Simulation summary

alpha-Tb2S3, at 300 K by r2SCAN → frequency at 50% cumulative lattice thermal conductivity 51 1/cm, frequency at 90% cumulative lattice thermal conductivity 127 1/cm
MgHg2Se2S (space group Cmc2_1, #36) by r²SCAN + SOC (remark: The undoped crystal's own electrons and holes change the coefficient by 10 μV/K or more up to 10¹⁸ per cm³ at 900 K, and the second set's often at heavier doping and lower temperature too. Those values hang on the gap, and on giving electrons and holes the same relaxation time. r2SCAN usually makes a gap too narrow. HSE06 gives these bands a gap of 1.21 eV) → undoped a-axis Seebeck coefficient at 600 K -505 uV/K, undoped a-axis Seebeck coefficient at 900 K -356 uV/K, b-axis Seebeck coefficient α_b (undoped, T = 600 K) -522 uV/K, b-axis Seebeck coefficient α_b (undoped, T = 900 K) -348 uV/K, S_c (undoped, 600 K) -557 uV/K, S_c (undoped, 900 K) -364 uV/K
CrVF6 (space group R-3, #148) by r²SCAN+U and HSE06 → maximum polar-mode LO frequency ω_LO 706 1/cm
MnNiP (space group P-62m, #189) by r2SCAN → Mn-projected mean phonon frequency 183 1/cm, Ni-projected mean phonon frequency 195 1/cm, P-projected mean phonon frequency 307 1/cm